Simulation summary

According to HISS, the MgLa2Y(1 0 0) surface (I-4m2) (4.9 Å thick layer) has a theoretical energy gap of 0.00 eV.
According to HSE06, Pb2CdTe3 (P-3m1) has a theoretical energy gap of 0.51 eV.
According to HSE06, SrPdAgSi2 (I-4m2) has a theoretical energy gap of 0.00 eV.
According to PBEsol, Y2CoAl4Ge2 (I4/mmm) has a theoretical energy gap of 0.00 eV.
At the LDA level, the tetragonal scheelite bismuth orthovanadate(1 0 1) surface (I41/a) (14.0 Å thick layer) shows a theoretical energy gap of 2.32 eV.
According to PBEsol, Cu10Zn8InSn (I4/mmm) has a theoretical energy gap of 0.00 eV.
At the HSE06 level, the MnFe2Ni3(1 0 1) surface (P4/nmm) (9.9 Å thick layer) shows a theoretical energy gap of 0.00 eV.
According to HSE06@PBE, scheelite-type barium tungsten oxide (I41/a) has a theoretical energy gap of 6.48 eV.